First-principles data

Q: What does transition-state theory on r2SCAN+rVV10 give for the reaction SiH4(g) → SiH3* + H* (dissociative adsorption) at the two atoms of the upper terrace's last dimer (bare Si and bare Si) on bare Si(001)-(2×1) surface with rebonded SB steps (4.73 nm² cell) (remark: this method missed its lab check on barriers; the steps were kept buckled, though a level form with spins is lower in some methods)?
A: The log10 of the rate constant of crossing the barrier in s⁻¹ (from the adsorbed state, 800 °C) is 9.8 and the log10 of the rate constant of crossing the barrier in s⁻¹ (from the adsorbed state, 1000 °C) is 10.1.

Q: What does B2GP-PLYP-D3(BJ)//ωB97X-D3(BJ) give for the gas-phase dissociative ionization e⁻ + AlMe2(tBu) → AlMe2 + tBu⁺ + 2 e⁻ (remark: not checked against measurements)?
A: The thermochemical threshold energy at 0 K is 9.62 eV.

Task: estimate the HSE06 on r2SCAN geometries result for Pt substituting for Ge at an undissociated screw dislocation in Ge (Fd-3m, #227) (Burgers vector 1/2⟨110⟩, line along ⟨110⟩, core structure: glide set, reconstructed with a double period, one defect per 16.1 Å of line) (remark: not checked against measurements; an electronic state is unsure).
Answer: most stable charge state (at the core, Fermi level 48% of the way up the gap) 0.00 e, most stable charge state (in the bulk, Fermi level 48% of the way up the gap) 0.00 e, transition level above the bulk valence band (+1/0, in the bulk) 0.08 eV, transition level above the bulk valence band (0/-1, in the bulk) 0.47 eV and transition level above the bulk valence band (-1/-2, in the bulk) 0.67 eV

Q: What does LAK ΔSCF on r2SCAN geometries give for an In atom (neighbours O at 2.10, 2.14, 2.19 and 2.25 Å; H at 1.83 Å; nearest metal Ga at 3.17 Å; 1.83 Å from the defect) at an O vacancy holding one H (charge +1; as H on metal; the missing O was bonded to 2 In and 1 Ga; nearest metals In at 2.1 Å, In at 2.1 Å, Ga at 2.8 Å, Zn at 3.7 Å and Ga at 3.9 Å) in amorphous phase of In-Ga-Zn-O with 2:1:1 cation stoichiometry (remark: not checked against measurements; a learned potential made the glass; includes a lasting rearrangement of the glass; without the cell's charged background, about 0.2 eV higher per unit of positive charge)?
A: The core-level In 3d binding-energy shift (relative to its element's mean in the defect-free film) is 0.33 eV.